Simulation summary

## InGaZnO4 in the R3m structure with 25% Ta occupancy of the In positions (dopant density 3.1×10²¹ cm⁻³), layered Ga/Zn ordering, periodically repeated neutral impurities, r2SCAN lattice of the pure host crystal, spin-orbit coupling not included
r2SCAN meta-GGA results
remark: not checked against measurements; its carriers are neither clearly free nor bound
share of the conduction band edge on Ta: 4.7 %
spin splitting of the conduction band edge (minority minus majority): 0.091 eV